First-principles data

hybrid DFT (HSE06) run on wurtzite gallium mononitride [P63mc, #186], vacancy–In complex (V(Ga)–In(Ga)), charge -1, spin 1, about Cs symmetry, nucleus: Ga with 4 N at 1.92 to 1.96 Å, 1.92 Å from the atom with the most spin, mean of 2 alike finished: ⁶⁹Ga quadrupole coupling constant = 13.2 MHz, EFG asymmetry (V_xx − V_yy)/V_zz = 0.25, integrated spin magnetization in the atom's Voronoi volume = -0.005 electrons, s-projected spin magnetization within the atom's PAW sphere = -0.006 electrons, p-orbital spin population in the atom's PAW sphere = -0.011 electrons, integrated d spin density inside the atomic PAW sphere = 0.009 electrons
PBEsol on HSE06 geometries run on beta-gallium sesquioxide, Cd-for-Ga substitution, charge +1, spin 1, on the Ga site with 6 O at a mean 2.00 Å, about Cs symmetry, nucleus: Ga with 4 O at 1.82 to 1.88 Å, 1.88 Å from the atom with the most spin, mean of 2 alike finished: ⁶⁹Ga quadrupole coupling constant = 14.6 MHz, integrated spin magnetization in the atom's Voronoi volume = -0.001 electrons